Computed values

Q: What does r2SCAN+rVV10 give for tetragonal Sr3SnS4 [I4/mmm, no. 139]?
A: The computed E_g^dir is 1.17 eV and the computed SOC-corrected band gap is 1.03 eV.

Q: What does r2SCAN meta-GGA give for cubic ordered Hf0.5Zr0.5Mo2 [F-43m, no. 216]?
A: The Hf 5d projected DOS at the Fermi level (states/eV per Hf atom) is 0.42, the Zr 4d projected DOS at the Fermi level (states/eV per Zr atom) is 0.43 and the Mo 4d projected DOS at the Fermi level (states/eV per Mo atom) is 0.41.

Q: What does r2SCAN meta-GGA give for Mg6PtBi2 [P-62m]?
A: The elastic modulus c11 is 69.2 GPa, the elastic modulus c12 is 32.0 GPa, the elastic modulus c13 is 47.7 GPa, the elastic modulus c33 is 54.2 GPa and the elastic modulus c44 is 15.7 GPa.

Task: estimate the r2SCAN+rVV10 result for Y3In3TiS8 [R-3m].
Answer: unscreened plasma frequency 0.26 eV, RMS Fermi velocity 2.07 ×10⁵ m/s, smallest principal plasma frequency 0.21 eV and Drude plasma energy (maximum over directions) 0.32 eV

Task: estimate the r2SCAN meta-GGA result for monoclinic La8CoAg2 [C2/m, no. 12].
Answer: number of electrons in occupied 5d states per La atom 2.3, barycentre of the filled part of the La 5d band referenced to the Fermi energy -1.19 eV, number of electrons in occupied 4f states per La atom 0.1, barycentre of the filled part of the La 4f band referenced to the Fermi energy -0.89 eV, number of electrons in occupied 3d states per Co atom 7.7 and barycentre of the filled part of the Co 3d band referenced to the Fermi energy -1.99 eV

Q: What does r2SCAN meta-GGA give for triclinic BaY3F11 [P-1, no. 2]?
A: The energy above hull (E_hull) is 48 meV/atom, the energy of cohesion is 6.00 eV atom⁻¹ and the density ρ is 5.02 g/cm^3.

Q: What does r2SCAN meta-GGA give for monoclinic Sn4O(PO4)2 [P21/c, no. 14]?
A: The effective hole mass along a direction tilted 14° from the normal to the a–b plane is 2.4 mₑ, the m_h* along b is 2.8 mₑ and the hole mass 14° off the a-axis is 5.3 mₑ.

Q: What does r2SCAN meta-GGA give for Ca5In4Ge [P4/mmm]?
A: The electric field gradient (EFG) V_zz at germanium nuclei is 0.90 ×10²¹ V/m², the η of the EFG at Ge is 0.00, the magnitude of the Ge quadrupole coupling constant is 4.27 MHz and the highest nuclear quadrupole resonance frequency of germanium is 0.712 MHz.

Task: estimate the r2SCAN+rVV10 result for orthorhombic CaGa4Se7 [Pmn21, no. 31].
Answer: elastic modulus c11 49.1 GPa, elastic modulus c12 15.8 GPa, elastic modulus c13 7.8 GPa, elastic modulus c22 58.9 GPa, elastic modulus c23 2.5 GPa and elastic modulus c33 54.2 GPa

Task: estimate the r2SCAN+rVV10 result for BaTe3 [Pmma].
Answer: density ρ 5.89 g/cm^3

Task: estimate the r2SCAN shifted to the HSE06 gap + spin-orbit coupling result for orthorhombic Na2IrH5 [Pnma, no. 62].
Answer: refractive index along the a axis at 589 nm 2.08, RI at 589 nm (along b) 2.09 and RI at 589 nm (along c) 2.03

Q: What does r2SCAN meta-GGA give for Tl2Ni(CN)4 [P21/c]?
A: The ΔE(VB1–VB2) is 0.00 eV.

Task: estimate the r2SCAN meta-GGA result for BaIn4Sn2 [P42/mnm].
Answer: density of states at the Fermi energy including spin-orbit interaction 0.36 per eV per atom

Task: estimate the r2SCAN meta-GGA result for trigonal Ba3MgPa2O9 [P-3m1, no. 164].
Answer: first-neighbor distance r(Pa–O) 2.12 angstrom, first-neighbor distance r(Mg–O) 2.13 angstrom and first-neighbor distance r(Ba–O) 2.94 angstrom

Q: What does r2SCAN meta-GGA give for rhombohedral Ce3AmO8 [R-3m, no. 166]?
A: The abs(m_spin) on Am (SOC) is 4.59 μ_B and the total spin magnetic moment with spin-orbit coupling is 4.83 μB per formula unit.

Q: What does r2SCAN+rVV10 give for monoclinic C4H10Bi [P21/c, no. 14]?
A: The electric field gradient (EFG) V_zz at bismuth nuclei is -45.7 ×10²¹ V/m², the η of the EFG at Bi is 0.21, the magnitude of the Bi quadrupole coupling constant is 467 MHz and the highest nuclear quadrupole resonance frequency of bismuth is 77.5 MHz.

Q: What does r2SCAN meta-GGA give for monoclinic Y2PtAl [P21/m, no. 11]?
A: The real permittivity ε′ at 633 nm is -6.3 and the optical dielectric constant (imaginary part, 633 nm) is 14.

Q: What does r2SCAN meta-GGA give for tetragonal LaHfPd2 [P4/mmm, no. 123]?
A: The enthalpy of formation is -0.70 eV atom⁻¹.

Q: What does r2SCAN meta-GGA give for trigonal ScHf3Sn2C2 [P3m1, no. 156]?
A: The mean atoms-in-molecules (AIM) charge on Sc is 1.58 e, the mean atoms-in-molecules (AIM) charge on Hf is 1.66 e, the mean atoms-in-molecules (AIM) charge on Sn is -1.00 e and the mean atoms-in-molecules (AIM) charge on C is -2.28 e.

Q: What does r2SCAN+U give for tetragonal Ra2Cu2CmNbO8 [P4/mmm, no. 123]?
A: The computed E_g^dir is 0.67 eV and the computed SOC-corrected band gap is 0.12 eV.

Task: estimate the r2SCAN meta-GGA result for tetragonal Ir2PtB2 [I4/mmm, no. 139].
Answer: electric field gradient (EFG) V_zz at boron nuclei -1.28 ×10²¹ V/m², η of the EFG at B 0.00, magnitude of the B quadrupole coupling constant 1.26 MHz and highest nuclear quadrupole resonance frequency of boron 0.629 MHz

Q: What does r2SCAN meta-GGA give for cubic Ba2Sr6Pt [Fm-3m, no. 225]?
A: The elastic modulus c11 is 16.8 GPa, the elastic modulus c12 is 9.7 GPa and the elastic modulus c44 is 10.0 GPa.

Q: What does r2SCAN meta-GGA give for monoclinic Ba2Ir2Ga [C2/c, no. 15]?
A: The density of states at the Fermi energy including spin-orbit interaction is 0.47 per eV per atom.

Task: estimate the r2SCAN meta-GGA result for the 189Os Mössbauer spectrum of TbOsGa3 [Pm-3m].
Answer: Os Mössbauer isomer shift with respect to the ¹⁸⁹Ir source 0.38 mm/s

Task: estimate the r2SCAN+rVV10 result for tetragonal UAsTe [P4/nmm, no. 129].
Answer: incompressibility 74 GPa

Q: What does r2SCAN+U+rVV10 give for monoclinic HgFe2Br8 [C2/m, no. 12]?
A: The Curie–Weiss temperature is -74 K.

Task: estimate the r2SCAN meta-GGA result for orthorhombic ZrAsTe [Immm, no. 71].
Answer: CIELAB lightness L* 69, CIELAB a* (+ red, − green) 2, yellowness (b*) -2 and chroma C* 3

Q: What does r2SCAN+rVV10 shifted to the HSE06 gap give for KCeTe4 [P4/nbm]?
A: The long-wavelength limit of the optical refractive index n_∞ is 2.85, the high-frequency dielectric constant is 8.15, the index of refraction n for 589 nm light is 3.12, the birefringence in the long-wavelength limit is 0.759, the birefringence (λ = 589 nm) is 0.855 and the energy at which direct absorption first reaches 1 per micrometre is 1.80 eV.

Q: What does r2SCAN meta-GGA give for tetragonal Sc2Ni6P5 [I4/mmm, no. 139]?
A: The electronic density of states at the Fermi level N(E_F) is 0.44 per eV per atom.

Q: What does r2SCAN+U+rVV10 give for triclinic Fe3(O2)4(PO4)2 [P-1, no. 2]?
A: The electric field gradient (EFG) V_zz at phosphorus nuclei is -3.01 ×10²¹ V/m² and the η of the EFG at P is 0.81.

Task: estimate the r2SCAN+rVV10 result for monoclinic C2H6ClCuSe [P21/c, no. 14].
Answer: slope of E_g versus pressure 89.5 meV/GPa, computed dE_g/d ln V -1.34 eV, computed derivative of the smallest direct gap with respect to ln V -0.79 eV and bulk modulus of elasticity 14.9 GPa

Q: What does r2SCAN meta-GGA give for Ti4MnCo5 [P4/mmm]?
A: The spontaneous magnetization is 0.70 T and the spin polarization at E_F is 64 %.